| crystal | symmetry | case | theory | remark | result | experimental value |
|---|---|---|---|---|---|---|
| TaNbSe (tantalum niobium selenide) | No. 99 | 54% unlike-species pairs, P4mm ordering | r2SCAN+D3(BJ) | - | cell parameter a 3.375 Å; c-axis length 9.850 Å; ρ 10.44 g/cm^3; average nearest-neighbor distance 2.714 Å | - |
| intermetallic Ru₄CoPtAl₆ | No. 123 | -0.5% equibiaxial strain in (001) | r2SCAN meta-GGA | - | cell parameter a 2.968 Å; c-axis length 17.76 Å; ρ 8.703 g/cm^3; average nearest-neighbor distance 2.544 Å; shortest Pt nearest-neighbour distance 2.662 Å; longest Pt bond length in the first coordination shell 3.008 Å | - |
| C14 Laves phase TiCr₂ | - | - | r2SCAN meta-GGA | - | cell parameter a 4.856 Å; c-axis length 7.783 Å; ρ 6.345 g/cm^3; average nearest-neighbor distance 2.519 Å | a = 4.9, c = 7.927 Å (hexagonal, high-temperature form) |
| SrCaCu2As2 | P-3m1 | -0.75% uniaxial strain along [0001] | r2SCAN meta-GGA | - | cell parameter a 4.212 Å; c-axis length 8.193 Å; ρ 5.339 g/cm^3; average nearest-neighbor distance 2.677 Å; shortest Ca nearest-neighbour distance 3.097 Å; longest Ca bond length in the first coordination shell 3.121 Å | - |
| Nb₂BiO₆ (niobium bismuth oxide) | No. 12 | - | r2SCAN meta-GGA | - | cell parameter a 10.02 Å; cell length b 3.899 Å; c-axis length 7.284 Å; ρ 6.352 g/cm^3; average nearest-neighbor distance 1.963 Å; lattice angle β of the conventional cell 115.6 degrees | - |
| Ta2Nb5 | I4/mmm | +1% biaxial strain in the (001) plane | r2SCAN meta-GGA | - | cell parameter a 3.334 Å; c-axis length 22.89 Å; ρ 10.79 g/cm^3; average nearest-neighbor distance 2.865 Å; shortest Nb nearest-neighbour distance 2.863 Å; longest Nb bond length in the first coordination shell 2.870 Å | - |
| Hf₂Pt₂Co₂ZnGa | No. 115 | - | DFT (PBEsol) | - | cell parameter a 4.407 Å; c-axis length 6.120 Å; ρ 13.97 g/cm^3; average nearest-neighbor distance 2.680 Å; shortest Hf nearest-neighbour distance 2.679 Å; longest Hf bond length in the first coordination shell 2.687 Å | - |
| intermetallic SrScAg₂Ga₂ | No. 164 | [0001] axis strained uniaxially by +0.75% | r2SCAN meta-GGA | - | cell parameter a 4.540 Å; c-axis length 7.492 Å; ρ 6.057 g/cm^3; average nearest-neighbor distance 2.827 Å; shortest Sr nearest-neighbour distance 3.500 Å; longest Sr bond length in the first coordination shell 3.746 Å | - |
| intermetallic V₆Cu₃Ag | No. 38 | - | r2SCAN meta-GGA | - | cell parameter a 4.302 Å; cell length b 4.301 Å; c-axis length 14.22 Å; ρ 7.625 g/cm^3; average nearest-neighbor distance 2.546 Å; shortest Ag nearest-neighbour distance 2.556 Å | - |
| NiAl4 | I4/m | +2.4% biaxial strain in the (001) plane | r2SCAN meta-GGA | - | cell parameter a 6.246 Å; c-axis length 3.739 Å; ρ 3.793 g/cm^3; average nearest-neighbor distance 2.685 Å; shortest Al nearest-neighbour distance 2.683 Å; longest Al bond length in the first coordination shell 2.886 Å | - |
| intermetallic ScNiGa₅ | No. 123 | - | DFT (PBEsol) | - | cell parameter a 4.119 Å; c-axis length 6.495 Å; ρ 6.815 g/cm^3; average nearest-neighbor distance 2.551 Å | - |
| Rb₂MnBr₄ (rubidium manganese bromide) | No. 69 | - | r2SCAN meta-GGA | - | cell parameter a 7.536 Å; cell length b 7.543 Å; c-axis length 16.99 Å; ρ 3.751 g/cm^3; average nearest-neighbor distance 2.888 Å; shortest Br nearest-neighbour distance 2.666 Å | - |
| Hf3Zr3NiSb2 | P-62m | - | r2SCAN meta-GGA | - | cell parameter a 7.708 Å; c-axis length 3.661 Å; ρ 9.796 g/cm^3; average nearest-neighbor distance 2.805 Å | - |
| Sc2Si4O11 | P-1 | - | r2SCAN+D3(BJ) | - | cell parameter a 5.288 Å; cell length b 5.293 Å; c-axis length 9.826 Å; ρ 2.588 g/cm^3; average nearest-neighbor distance 1.665 Å; shortest O nearest-neighbour distance 1.624 Å | - |
| Hg₂MgSTe₂ | No. 119 | +0.5% equibiaxial strain in (110) | HSE06 hybrid DFT | - | cell parameter a 4.478 Å; c-axis length 18.92 Å; ρ 6.239 g/cm^3; average nearest-neighbor distance 2.703 Å; shortest S nearest-neighbour distance 2.627 Å; longest S bond length in the first coordination shell 2.627 Å | - |
| In4Cd3 | R-3m | - | r2SCAN meta-GGA | doubtful: the k-mesh, or the interpolation on it, may be too coarse | cell parameter a 5.047 Å; c-axis length 24.07 Å; shortest Cd nearest-neighbour distance 3.060 Å; longest Cd bond length in the first coordination shell 3.841 Å | - |
| intermetallic AuAgPd₂In₂ | No. 156 | - | r2SCAN meta-GGA | - | cell parameter a 4.603 Å; c-axis length 5.728 Å; ρ 11.81 g/cm^3; average nearest-neighbor distance 2.794 Å; shortest Pd nearest-neighbour distance 2.752 Å; longest Pd bond length in the first coordination shell 3.391 Å | - |
| Hf2ZnC | Cmcm | - | r2SCAN meta-GGA | - | cell parameter a 3.252 Å; cell length b 17.08 Å; c-axis length 4.489 Å; ρ 11.57 g/cm^3; average nearest-neighbor distance 2.342 Å | - |
| CdAlSbSe | No. 160 | - | DFT (PBEsol) | - | cell parameter a 4.335 Å; c-axis length 21.10 Å; ρ 4.934 g/cm^3; average nearest-neighbor distance 2.550 Å | - |
| intermetallic Ta₃Rh | No. 63 | - | DFT (PBEsol) | - | cell parameter a 6.432 Å; cell length b 9.055 Å; c-axis length 4.524 Å; ρ 16.28 g/cm^3; average nearest-neighbor distance 2.752 Å | - |
| intermetallic V₅Mo₃ | No. 123 | - | r2SCAN meta-GGA | - | cell parameter a 3.049 Å; c-axis length 12.12 Å; ρ 7.998 g/cm^3; average nearest-neighbor distance 2.628 Å | - |
| intermetallic BaLa₂Ir | No. 166 | -1% equibiaxial strain in (0001) | r2SCAN meta-GGA | - | cell parameter a 4.249 Å; c-axis length 31.33 Å; ρ 6.176 g/cm^3; average nearest-neighbor distance 3.216 Å; shortest Ir nearest-neighbour distance 2.872 Å; longest Ir bond length in the first coordination shell 2.872 Å | - |
| K₆Fe₂O₅ (potassium iron oxide) | No. 8 | [001] axis strained uniaxially by +1.6% | HSE06 hybrid DFT | doubtful: the cell may not be fully relaxed | cell parameter a 6.847 Å; cell length b 11.45 Å; average nearest-neighbor distance 2.234 Å; shortest O nearest-neighbour distance 1.849 Å; longest O bond length in the first coordination shell 1.890 Å; average transverse strain -0.540 % | - |
| TaNbC2 | P2/m | P4/mmm order | r2SCAN meta-GGA | - | cell parameter a 5.484 Å; cell length b 3.161 Å; c-axis length 7.748 Å; ρ 11.05 g/cm^3; average nearest-neighbor distance 2.236 Å | - |